Simulation summary

Formula & Symmetry & Case & Method & Result \\
\hline
face-centered tetragonal In & - & under biaxial strain of +2.4% in the (001) plane & PW91 & electronic density of states near the Fermi level (within about 0.2 eV) 0.484 states/eV per atom; Fermi-surface average of v_F 13.78 10⁵ m/s \\
Ca2SnGeF8 & P4mm & at 2 GPa & DFT-HSE06 & calculated VBM–CBM gap 4.63 eV \\